r²SCAN on r²SCAN+rVV10 geometries gives a substrate-free ZrO2 film with a thickness of 6 cation layers, cut parallel to the (001) plane of the polar Pca21 crystal (polar axis c, 1×2 cell, with 2 × (OH⁻ added on the positive face and H⁺ added on the negative face), doped with 1 Si for Zr per 53 Å² cell, dopants in the outermost cation layer at the polarization's negative face) (remark: the same calculation in r2SCAN+rVV10 missed its lab check) a dopant segregation energy referenced to the film's central layers (negative when segregation is favoured) of -1.840 eV per Si.